{"compound": "vanadium sesquioxide (11-20)", "space_group": "R-3, no. 148", "system": "thickness t = 9.5 Å", "method": "PBEsol", "remark": "doubtful", "spin polarization near EF [%]": 37.94}
{"compound": "BaAg2IrF8", "space_group": "P2/m", "system": "neutral Li interstitial, 36-atom cell", "method": "r²SCAN+D3(BJ)-ATM", "spin polarization near EF [%]": -58.73, "total magnetic moment per cell [μB]": 1.998, "largest on-site spin moment [μB]": 0.489}
{"compound": "Ni2Co5Rh (100)", "space_group": "Pmmn, no. 59", "system": "thickness t = 4.0 Å", "method": "r²SCAN", "remark": "doubtful", "spin polarization near EF [%]": -66.58}
{"compound": "Ti2CaO4", "space_group": "Cmcm, no. 63", "system": "chromium-on-titanium substitution (Cr_Ti), 1 out of 12", "method": "r²SCAN", "spin polarization near EF [%]": -11.94, "total magnetic moment per cell [μB]": 2.041, "largest on-site spin moment [μB]": 2.456}
{"compound": "Ti3TaCoAl5", "space_group": "P4mm", "system": "(110) surface, 7.9 Å film", "method": "r²SCAN+rVV10", "remark": "doubtful", "spin polarization near EF [%]": 1.98}
{"compound": "Pt4Cu", "space_group": "C2/m", "system": "Fe substituting for Cu, 1 in 6", "method": "BLYP", "spin polarization near EF [%]": -3.97, "total magnetic moment per cell [μB]": 4.691, "largest on-site spin moment [μB]": 3.236}
{"compound": "TiTl2LiCl6", "space_group": "R-3, no. 148", "method": "MS-B86bl", "spin polarization near EF [%]": 100, "largest on-site spin moment [μB]": 0.917}
{"compound": "CoZrHfSi2", "space_group": "C2/m, no. 12", "system": "neutral cobalt on the hafnium site (Co_Hf), cell size N_atoms = 30", "method": "r²SCAN+rVV10", "spin polarization near EF [%]": -5.07, "total magnetic moment per cell [μB]": 6.379, "largest on-site spin moment [μB]": 1.829}
{"compound": "NiPd2Pt2Fe5 (110)", "space_group": "P4mm, no. 99", "system": "thickness t = 5.6 Å", "method": "PBEsol", "remark": "doubtful", "spin polarization near EF [%]": -62.20}
{"compound": "FeTaB4 (11-20)", "space_group": "P6/mmm, no. 191", "system": "thickness t = 6.2 Å", "method": "r²SCAN+rVV10", "spin polarization near EF [%]": 1.78, "largest on-site spin moment [μB]": 2.045}
{"compound": "NiBiF6", "space_group": "R-3, no. 148", "method": "HSE06", "remark": "doubtful", "spin polarization near EF [%]": -90.70}
{"compound": "Cu2AgCo3 (11-20)", "space_group": "P3m1, no. 156", "system": "thickness t = 3.8 Å", "method": "HSE06", "remark": "doubtful", "spin polarization near EF [%]": -0.89}
{"compound": "FeMnBr4", "space_group": "R-3m, no. 166", "system": "neutral bromine vacancy (V_Br) (next to 3 Fe), cell size N_atoms = 24", "method": "r²SCAN", "spin polarization near EF [%]": -100, "total magnetic moment per cell [μB]": 35, "largest on-site spin moment [μB]": 4.594}
{"compound": "full-Heusler Co2FeGe", "system": "antimony-on-germanium substitution (Sb_Ge), 1 out of 8", "method": "PBEsol", "remark": "doubtful", "spin polarization near EF [%]": -67.11}
{"compound": "CrTi3Cu2S8", "space_group": "R-3m, no. 166", "system": "neutral chromium on the titanium site (Cr_Ti), cell size N_atoms = 28", "method": "r²SCAN", "remark": "not the ground state; doubtful", "spin polarization near EF [%]": -13.66, "total magnetic moment per cell [μB]": 8.379}
{"compound": "PtNiCu2", "space_group": "P4mm", "method": "HSE06", "remark": "doubtful", "spin polarization near EF [%]": -21.25, "largest on-site spin moment [μB]": 1.198}
{"compound": "ReWNb2Se8", "space_group": "Pmm2, no. 25", "system": "tellurium-on-selenium substitution (Te_Se) (site 3 of 4), 1 out of 16", "method": "PBEsol", "spin polarization near EF [%]": 1.58}
{"compound": "ZnPd2Fe", "system": "slab model of the (110) surface, roughly 8 Å in thickness, outermost Zn sites occupied by Ag", "method": "PBEsol", "remark": "doubtful", "spin polarization near EF [%]": -45.29}
{"compound": "CuPd2Fe (110)", "space_group": "P4/mmm, no. 123", "system": "thickness t = 7.7 Å", "method": "PBEsol", "remark": "doubtful", "spin polarization near EF [%]": -57.25}
{"compound": "RhCo2Ag", "space_group": "P3m1", "system": "Zn substituting for Co (next to 9 Co and 3 Rh), 1 in 18", "method": "r²SCAN+rVV10", "spin polarization near EF [%]": -47.51, "total magnetic moment per cell [μB]": 38.49, "largest on-site spin moment [μB]": 2.158}
{"compound": "GaNiCoHf (110)", "space_group": "F-43m, no. 216", "system": "thickness t = 4.2 Å", "method": "HSE06", "spin polarization near EF [%]": 7.02, "largest on-site spin moment [μB]": 1.696}
{"compound": "ZnFe (110)", "space_group": "P4/mmm, no. 123", "system": "thickness t = 10.7 Å", "method": "PBEsol", "remark": "doubtful", "spin polarization near EF [%]": -17.55}
{"compound": "FeMn3Hf2", "space_group": "R-3m, no. 166", "method": "HSE06", "spin polarization near EF [%]": -17.76, "largest on-site spin moment [μB]": 3.498}
{"compound": "Sn6Au2Mn (001)", "space_group": "Immm, no. 71", "system": "thickness t = 14.3 Å", "method": "optB88-vdW", "spin polarization near EF [%]": -25.53, "largest on-site spin moment [μB]": 2.611}
{"compound": "VWNbTaS8", "space_group": "Pmm2, no. 25", "method": "HSE06+D3(BJ)", "remark": "doubtful", "spin polarization near EF [%]": -13.09}
{"compound": "Fe2BaSi2 (101)", "space_group": "I4/mmm, no. 139", "system": "thickness t = 3.8 Å", "method": "PBEsol", "remark": "doubtful", "spin polarization near EF [%]": -57.85}
{"compound": "BaMn2PAs", "space_group": "I4mm", "method": "BEEF-vdW", "spin polarization near EF [%]": -20.03, "largest on-site spin moment [μB]": 1.984}
{"compound": "Mn2YbGe2 (100)", "space_group": "I4/mmm, no. 139", "system": "thickness t = 7.8 Å", "method": "PBEsol", "spin polarization near EF [%]": -32.80, "largest on-site spin moment [μB]": 2.718}
{"compound": "Co4PdNi3", "space_group": "C2/m", "system": "(010) surface, 3.8 Å film", "method": "PBEsol", "remark": "doubtful", "spin polarization near EF [%]": -67.49}
{"compound": "Al2Co3Ti2 (11-20)", "space_group": "R3m, no. 160", "system": "thickness t = 6.9 Å", "method": "PBEsol", "remark": "doubtful: two programs disagree under PBEsol", "spin polarization near EF [%]": -11.23}
{"compound": "MnZnAsO", "space_group": "P4mm, no. 99", "system": "neutral arsenic self-interstitial (As_i), cell size N_atoms = 32", "method": "PBEsol", "spin polarization near EF [%]": 8.10, "total magnetic moment per cell [μB]": 1.087, "largest on-site spin moment [μB]": 3.579}
{"compound": "Ni5PdPtFe", "space_group": "Amm2, no. 38", "system": "gold-on-platinum substitution (Au_Pt), 1 out of 4", "method": "optPBE-vdW", "remark": "doubtful: the average over energy may be far from the value at the Fermi level itself, and can even change the other way", "spin polarization near EF [%]": -47.78}